Computed values

rutile tin(IV) oxide, diffusion of Sn-site Sc via Sn vacancies, -5 charge state by r²SCAN (remark: r2SCAN's barrier changed by -0.33 eV from the smaller supercell to the larger, so it may not be converged in the cell's size; The guest and the vacancy have formal charges of one sign, so they may repel, and be kept together only by the definition; this method missed its lab check) → migration barrier (in all three dimensions) 2.52 eV